DFT results

Formula  System  Method  Remark  Result
reaction Ni(acac)2* → Ni(acac)* + acac* on Al/Ni-terminated NiAl(110) precovered with 1.8 acac per nm²  1.64 nm² cell, acac: acetylacetonate  RPBE//rev-vdW-DF2  DFT didn't follow the whole path; the reactant is unbound in this method, so this means little  reaction barrier measured from the adsorbed reactant 0.89 eV
hexagonal La2O3  substitutional manganese impurity at the lanthanum site (Mn_La), energetically preferred configuration in each charge state  HSE06  the supercell may bias an open shell's anisotropy; not checked against measurements  minimum principal component of the elastic dipole tensor, charge state +2, Fermi level at the valence band maximum (positive for expansion) -3.5 eV; intermediate principal value of the elastic dipole tensor (positive = expansive) for charge state +2, Fermi level at the VBM -3.3 eV; maximum principal elastic dipole, charge +2, E_F − E_VBM = 0 (positive for expansion) 8.2 eV
MoO(acac)* → MoO* + acac* on Mo(110)  acac: acetylacetonate  RPBE//rev-vdW-DF2  this method puts whole depositions too far uphill  ΔE of reaction with adsorbates at infinite separation 0.62 eV
gaseous Si(OMe)3(O2CH)  name: (formato)trimethoxysilane  ωB97X-D3(BJ)  -  minimum Si–O distance between central atom and ligand 1.611 angstrom; maximum centre-to-ligand Si–O distance 2.943 angstrom; minimum O-Si-O angle 50 °; max. bond angle O-Si-O 150 °
oxygen vacancy in amorphous In–Ga–Zn–O (In:Ga:Zn = 5:1:6)  average over sites  HSE06 (relaxed in HSE06)  a learned potential made the glass; not checked against measurements  E_m,min for one vacancy hop, q = +2 0.53 eV
amorphous In-Zn mixed oxide with a molar In-to-Zn ratio of 1:3  O atom (neighbours Zn at 1.94 Å (which has 5 O), Zn at 1.99 Å (4 O), Zn at 2.00 Å (4 O), Zn at 2.01 Å (4 O)), quenched structure 3, no defects, broadening of 1 eV, energy axis shifted so the ZnO peak matches experiment  LAK with a full core hole on r2SCAN geometries  not checked against measurements; a learned potential made the glass  maximum cross-section σ_max of the 1st of 3 O K-edge absorption peaks 1.18 Mb; σ_peak (O K-edge, 2nd of 3 peaks) 1.15 Mb; σ_peak (O K-edge XAS, peak 3 of 3) 0.42 Mb
reaction Al(CH2CHCH2)(N(CH3)2)2* → Al(N(CH3)2)2* + CH2CHCH2* on Al/Rh-terminated RhAl(110)  -  RPBE//rev-vdW-DF2  this method puts whole depositions too far uphill  ΔE of reaction with adsorbates at infinite separation -0.50 eV
low-density a-InGaZnO4 (ρ = 4.75 g/cm³)  O atom (bonded to 1 In, 2 Ga and 1 Zn; to 1 In and 2 Ga without the defect; 3.13 Å from the defect) at interstitial H (charge +1; as a hydroxyl; nearest metals Ga at 2.2 Å, Zn at 2.3 Å, Zn at 2.4 Å, In at 3.1 Å and Ga at 3.1 Å)  r²SCAN  not checked against measurements; a learned potential made the glass; includes a lasting rearrangement of the glass; without the cell's charged background, about 0.2 eV higher per unit of positive charge; with the core hole its sign may differ  initial-state O 1s core-level shift (CLS) from the mean O binding energy in the defect-free film 0.68 eV; ΔE_B(O 1s, initial state) with respect to the same site in the defect-free cell 0.17 eV